Simulation summary

Q: What does rev-vdW-DF2 give for CH$_3$CH$_2$OH(ads) → CH$_3$CHOH(ads) + H(ads) on Ru(0001) at a CO precoverage of 9.8 nm⁻² (supercell area of 1.02 nm²) (remark: the barrier may be too high, as the path starts above the reactants' lowest state)?
A: The length of the breaking C-H bond in the transition state is 1.70 Å, the magnitude of the TS imaginary frequency with the slab atoms held fixed is 785 cm-1, the Q$_{ads}$^TS (Bader, net) is 0.07 e and the ZPE difference between transition state and initial state is -0.19 eV.

Q: What does rev-vdW-DF2 give for the loss of one H atom from adsorbed CH$_3$CH$_2$CH to the Rh(100) surface, leaving CH$_3$CH$_2$C* and H*?
A: The length of the breaking C-H bond in the transition state is 1.45 Å, the magnitude of the TS imaginary frequency with the slab atoms held fixed is 481 cm-1, the Q$_{ads}$^TS (Bader, net) is -0.28 e and the ZPE difference between transition state and initial state is -0.08 eV.

Task: estimate the rev-vdW-DF2 result for H loss from cyclo[CCHCHCHCH]* to the surface, giving cyclo[CCCHCHCH]* + H*, on Ir(100).
Answer: length of the breaking C-H bond in the transition state 1.51 Å, magnitude of the TS imaginary frequency with the slab atoms held fixed 792 cm-1, Q$_{ads}$^TS (Bader, net) -0.34 e and ZPE difference between transition state and initial state -0.13 eV